Calculated properties

Within a mean-field microkinetic model on RPBE//rev-vdW-DF2 (worse than guessing on published processes), thermal ALD of Rh on Rh(111) from RhF6, then HI, then H2 (doses: 10 Pa for 2 s then 100 Pa for 10 s then 100 Pa for 10 s, with 5 s purges) (remark: this model missed its lab check; saturation is unsure, as dense layers rebuild the surface; no growth of Rh; that may be false, as this functional puts deposition too far uphill) is found to have a net GPC (Rh, 100 °C) of 0.00 atoms/nm² and a net GPC (Rh, 200 °C) of 0.020 atoms/nm².